Computed values

In4Sb3As (space group P-43m)
functional: PBE
bulk modulus K: 39 GPa

Bi4S3Se3 (space group C2/m, #12), ultrathin sheet, 2 layers thick
functional: SevenNet-0+D3(BJ) (machine-learned potential)
cleaving energy: 0.36 J/m2

TiVSi4 (space group Amm2, #38)
functional: r²SCAN
average volume per atom: 13.5 Å3/atom

Sc2InCu3O6 (space group C2/m, #12)
functional: PBEsol
low-frequency dielectric constant: 12.2

2H-LiNbS2
functional: PBE
cell length a: 3.370 Å
c: 12.94 Å
ρ: 4.277 g/cm³
mean nearest-neighbour distance: 2.516 Å
minimum distance between any two atoms: 2.502 Å
lab value: a = 3.331, c = 12.9 Å

δ-Ni2Si, neutral antisite silicon on the nickel sublattice (Si_Ni) (site 1 of 2), nickel-rich, 24 atoms/cell
functional: MS2
remark: doubtful: it includes the strain energy of another functional's geometry
defect formation energy: 3.05 eV

CrCo3S4Br4, ultrathin sheet
functional: PBE
magnetization M: 0.25 μ_B/atom

Cu3Au-type MnPt3, (1 1 1) face, film thickness 8.9 Å
functional: revPBE
spin polarisation of the electronic states near the Fermi level: 1.57 %
largest on-site spin moment: 3.977 Bohr magnetons

HfZrN2 (space group I4_1/amd, #141)
functional: LDA
remark: doubtful: it includes the strain energy of another functional's geometry
formation energy: -2.20 eV atom⁻¹

GeSi3O8 (space group Cmmm, #65), neutral antisite germanium on the silicon sublattice (Ge_Si) (site 2 of 2), 24-atom host supercell, chemical potentials taken from the elemental phases
functional: PBEsol
defect formation energy: 3.38 eV

Ta2VC3 (space group Immm, #71), (0 1 0) face, film thickness 8.7 Å
functional: PET-OMAD-S (machine-learned potential)
surface energy: 1.46 J/m2

CsKH2F4 (space group I422, #97)
functional: PBEsol
direction-averaged optical dielectric constant: 2.039
zero-frequency electronic refractive index (directional average): 1.428
optical anisotropy Δn (ne − no): -0.012

SnGe3 (space group R3m, #160), (11-20) face, 6.3 Å film with H-terminated surfaces
functional: LDA
ionization potential (IP): 4.66 eV

zinc-blende InSb (space group F-43m, #216), (1 1 0) face, film thickness 6.9 Å
functional: PBEsol
mean nearest-neighbour distance: 2.815 Å
extent of the slab's atomic coordinates along the surface normal: 5.154 Å
minimum distance between any two atoms: 2.803 Å

FeCoNi (space group I4mm, #107), (1 0 0) face, film thickness 5.0 Å
functional: MEAM (force field)
surface energy: 2.12 J/m2

tetragonal AgI (space group P4/nmm, #129), ultrathin sheet, 2 layers thick
functional: PBE+D3
electron affinity: 3.79 eV